Within r2SCAN, AuLa3O6 (P2/m) (at 300 K) is found to have a median group speed of heat-carrying modes in the direction of poorest heat conduction of 1.3 km/s and a median relaxation time of heat-carrying phonons along the lowest-κ direction of 1.6 ps.
KBe2B3O7 (C2/c) (at 300 K) was studied in r2SCAN, where its median group speed of heat-carrying modes in the direction of poorest heat conduction equals 2.1 km/s and its median relaxation time of heat-carrying phonons along the lowest-κ direction equals 7.4 ps.